Calculated properties

According to r2SCAN, tetragonal intermetallic MgSc$_{2}$Hf (P4/mmm) has a unit-cell parameter a of 3.246 angstrom, a unit cell dimension c of 8.888 angstrom, a calculated density of 5.189 g/cm3, an avg. NN distance r$_{NN}$ of 3.174 angstrom and a minimum interatomic distance of 3.154 angstrom.

According to r²SCAN+rVV10, the (11-20) facet of rhombohedral palladium telluride Pd$_{2}$Te$_{3}$ (R-3m) (8.1-Å-thick slab) has a surface energy γ of 0.8 J m-2.

At the HSE06 level, the neutral Ga vacancy (site 3 of 3) in orthorhombic intermetallic Sc$_{2}$RhGa$_{8}$ (Cmmm) (vs. pure elements, 33 atoms/cell) (remark: doubtful: it includes the strain energy of another functional's geometry) shows a defect formation enthalpy ΔH$_{f}$ of 1.4 eV.

According to HSE06, a neutral Ge-on-Fe antisite defect (site 2 of 2) in hexagonal iron gallium germanide Fe$_{6}$GaGe (P-6m2) (vs. pure elements, 24 atoms/cell) (remark: doubtful: it includes the strain energy of another functional's geometry) has a defect formation enthalpy ΔH$_{f}$ of 0.6 eV.

At the PBEsol level, the (001) surface of VPt5Ni6 (Immm) (16.9 Å film) shows a surface energy γ of 2.3 J m-2.

According to PET-MAD-S 1.6 (machine-learned potential), hexagonal intermetallic Ti$_{2}$Ta (P6/mmm) has a bulk elastic modulus of 122 GPa.

According to HISS, antifluorite dimagnesium carbide has a calculated E$_{gap}$ of 1.7 eV.

At the r²SCAN+D3(BJ) level, an As-for-O substitution (site 5 of 5) in B-type yttrium oxide (substitution level 1/18) (remark: doubtful: it includes the strain energy of another functional's geometry) shows an energy of substitution of 7.8 eV.

At the LDA level, cubic intermetallic ZrTaCo$_{4}$ (F-43m) (remark: doubtful: the smearing may have much effect on the result) shows a largest atomic spin magnetic moment of 0.000 Bohr magnetons.

According to PBEsol, the neutral Sn vacancy (next to 6 Nb and 6 Sn) in hexagonal TiNbCSn (P-6m2) (supercell size: 32 atoms) has a density of states N(E) averaged over approximately E$_{F}$ ± 0.4 eV of 0.498 states/eV per atom.

At the HSE12s level, a nanosheet of monoclinic hafnium zirconium vanadium selenide HfZrV$_{2}$Se$_{8}$ (C2/m) (2 layers thick) shows a largest atomic spin magnetic moment of 1.807 Bohr magnetons.

At the rVV10 level, a nanosheet of monoclinic nickel disulfide (P2$_{1}$/c) (thickness 1 layer) shows an effective mass of electrons of 0.90 m0.